First-principles data

Within BEEF-vdW on rescaled rev-vdW-DF2 geometries, interstitial C in the subsurface of Al-terminated NiAl(100) (1.5 × 10¹⁴ C atoms/cm², most stable position down to a depth of 2.15 Å) (remark: the same calculation in rev-vdW-DF2 missed its lab check on pure metals; a host atom moved far off its site; metastable, as a structure with a displaced host atom lies lower) is found to have an energy relative to C on the surface of 2.18 eV.